First-principles data

Q: What does a mean-field microkinetic model on r²SCAN+rVV10//rev-vdW-DF2 (worse than guessing on published processes) give for thermal ALD of TiAl on Al-terminated γ-TiAl(110) from Ti(CH3CH(CH3)O)4, then Al(CH3CH(CH2)CH3)3 (doses: 10 Pa for 2 s then 100 Pa for 10 s, with 5 s purges) (remark: this model missed its lab check; the model has no sink for the precursor's carbon, so any that stays limits growth; saturation is unsure, as dense layers rebuild the surface; the slab's lower magnetic state isn't used; no growth of TiAl, with solid Al2O3 favoured; that may be false, as this functional puts deposition too far uphill; the co-reactant alone keeps depositing its own metal)?
A: The net Al GPC at 300 °C is 0.00 atoms/nm² and the net Ti GPC at 300 °C is 0.00 atoms/nm².

Task: estimate the a mean-field microkinetic model on rev-vdW-DF2 (worse than guessing on published processes) result for thermal ALD of RuAl on Al-terminated RuAl(100) from Ru(acac)2(CO)2, then AlH(CH3)2 (doses: 10 Pa for 2 s then 100 Pa for 10 s, with 5 s purges, acac: acetylacetonate) (remark: this model missed its lab check; the model has no sink for the precursor's carbon, so any that stays limits growth; some by-products' volatility is assumed; the cycles deposit an excess of the co-reactant's metal, off the film's composition, with solid Al2O3 favoured; the co-reactant alone keeps depositing its own metal).
Answer: net Al GPC at 400 °C 1800 atoms/nm² and net Ru GPC at 400 °C 0.16 atoms/nm²

Task: estimate the a mean-field microkinetic model on rev-vdW-DF2 (worse than guessing on published processes) result for thermal ALD of Al3Sc on Al/Sc-terminated Al3Sc(111) from Sc(Me-amd)Cp2, then AlCl3, then H2 (doses: 10 Pa for 2 s then 100 Pa for 10 s then 100 Pa for 10 s, with 5 s purges, Me-amd: N,N'-dimethylacetamidinate) (remark: this model missed its lab check; the model has no sink for the precursor's carbon, so any that stays limits growth; saturation is unsure, as dense layers rebuild the surface; etching, with solid C favoured; that may be false, as this functional puts deposition too far uphill; the amount may depend on the film's assumed reach).
Answer: net Al GPC at 400 °C -11 atoms/nm² and net Sc GPC at 400 °C -3.8 atoms/nm²

Q: What does a mean-field microkinetic model on optB88-vdW//rev-vdW-DF2 (worse than guessing on published processes) give for CoAl deposition by thermal ALD with successive Co(C5H7O2)3, AlCl₃ and H₂ exposures on CoAl(110) (mixed Al/Co termination) (doses: 10 Pa for 2 s then 100 Pa for 10 s then 100 Pa for 10 s, with 5 s purges, acac: acetylacetonate) (remark: this model missed its lab check; the model has no sink for the precursor's carbon, so any that stays limits growth; self-limited growth, off the film's composition, with solid Al2O3 favoured; not yet steady)?
A: The net Al GPC at 400 °C is 0.043 atoms/nm² and the net Co GPC at 400 °C is 0.53 atoms/nm².

Task: estimate the a mean-field microkinetic model on optB88-vdW//rev-vdW-DF2 (worse than guessing on published processes) result for IrAl-on-IrAl(110) ALD (thermal, Al/Ir-terminated starting surface, IrCl(CO)₃ → Al(N(CH₃)₂)3 → H₂) (doses: 10 Pa for 2 s then 100 Pa for 10 s then 100 Pa for 10 s, with 5 s purges) (remark: this model missed its lab check; growth from the precursor alone may be false; the model has no sink for the precursor's carbon, so any that stays limits growth; saturation is unsure, as dense layers rebuild the surface; unlimited, CVD-like growth from an endless supply of gas; the amount may depend on the film's assumed reach).
Answer: net Al GPC at 300 °C 57 atoms/nm², net Ir GPC at 300 °C 56 atoms/nm², net Al GPC at 400 °C 120 atoms/nm² and net Ir GPC at 400 °C 110 atoms/nm²

Task: estimate the a mean-field microkinetic model on r²SCAN+rVV10//rev-vdW-DF2 (worse than guessing on published processes) result for thermal ALD of CuAl2 on Al-terminated θ-CuAl2(001) from [Cu(iPr-amd)]2, then AlCl3, then H2 (doses: 10 Pa for 2 s then 100 Pa for 10 s then 100 Pa for 10 s, with 5 s purges, iPr-amd: N,N'-diisopropylacetamidinate) (remark: this model missed its lab check; the precursor already loosens a ligand as it lands; the model has no sink for the precursor's carbon, so any that stays limits growth; saturation is unsure, as dense layers rebuild the surface; no growth of CuAl2, with solid AlN favoured; that may be false, as this functional puts deposition too far uphill).
Answer: net Al GPC at 400 °C 0.00 atoms/nm² and net Cu GPC at 400 °C 0.00 atoms/nm²

Task: estimate the a mean-field microkinetic model on r²SCAN+rVV10//rev-vdW-DF2 (worse than guessing on published processes) result for thermal ALD of Al3Ti on Al-terminated Al3Ti(110) from Ti(CH3CH(CH3)O)4, then Al(C2H5)3 (doses: 10 Pa for 2 s then 100 Pa for 10 s, with 5 s purges) (remark: this model missed its lab check; the model has no sink for the precursor's carbon, so any that stays limits growth; saturation is unsure, as dense layers rebuild the surface; no growth of Al3Ti, with solid TiC favoured; that may be false, as this functional puts deposition too far uphill; not yet steady).
Answer: net Al GPC at 100 °C 0.00 atoms/nm², net Ti GPC at 100 °C 0.0084 atoms/nm², net Al GPC at 300 °C 0.0051 atoms/nm² and net Ti GPC at 300 °C 0.00 atoms/nm²

Q: What does a mean-field microkinetic model on RPBE//rev-vdW-DF2 (worse than guessing on published processes) give for thermal ALD of NiAl on Al/Ni-terminated NiAl(110) from Ni(EtCp)2, then Al(N(CH3)2)3, then H2 (doses: 10 Pa for 2 s then 100 Pa for 10 s then 100 Pa for 10 s, with 5 s purges) (remark: this model missed its lab check; growth from the precursor alone may be false; the model has no sink for the precursor's carbon, so any that stays limits growth; no growth of NiAl, with solid C favoured; that may be false, as this functional puts deposition too far uphill)?
A: The net Al GPC at 300 °C is 0.00 atoms/nm² and the net Ni GPC at 300 °C is 0.00 atoms/nm².